DFT results

According to r²SCAN, rhombohedral LaSc<sub>3</sub>Al<sub>8</sub> (#160) (remark: metallic, and in good metals electrons carry most of the heat) has a ratio of bulk to shear moduli (K/G) of 1.37, a speed of longitudinal sound waves of 6.91 km/s, a speed of sound (transverse waves) of 4.20 km/s, an average elastic wave velocity v<sub>m</sub> of 4.64 km/s, a Debye characteristic temperature of 516 K and a κ<sub>ph</sub>,min of 1.2 W/m·K. At the r²SCAN level, Cu2Au6Al (C2/m) shows an electronic density of states N(E<sub>F</sub>) with SO coupling of 0.28 per eV per atom.